Calculated properties

* orthorhombic RhAsTe(100) surface [Pca21], 9.2 Å slab: DFT-r2SCAN (remark: doubtful: the gap is so narrow that the bands may be crossed or inverted) theoretical band gap 0.11 eV
* tetragonal SnPbTi2O6 [I4mm]: DFT-HSE06 theoretical band gap 2.40 eV
* tetragonal GdNi4As2(001) surface [P42/mnm], 9.3 Å slab: DFT-HSE06 theoretical band gap 0.00 eV
* tetragonal SrLa4(101) surface [I4/mmm], 11.0 Å slab: r²SCAN+D3(BJ)+SOC theoretical band gap 0.00 eV
* beta1-K2UF6(10-10) surface, 5.7 Å slab: DFT-HSE06 theoretical band gap 3.49 eV
* VCrFeSi [F-43m]: BLYP theoretical band gap 0.00 eV
* trigonal Na6OTe2 [P-3m1]: HSE12s theoretical band gap 2.26 eV
* tetragonal Ba2SrFeO6 [I4/m]: PBEsol+DMFT theoretical band gap 0.00 eV
* rhombohedral SnLaBiPbO6 [R3]: PBEsol0 theoretical band gap 3.42 eV
* AgCdInSe3 [Cm]: PBEsol+D3 theoretical band gap 0.00 eV
* hexagonal NbIr3(10-10) surface [P63/mmc], 9.6 Å slab: r²SCAN+SOC theoretical band gap 0.00 eV
* triclinic Nb4Ru5Ir(100) surface [P-1], 8.9 Å slab: DFT (LDA) theoretical band gap 0.00 eV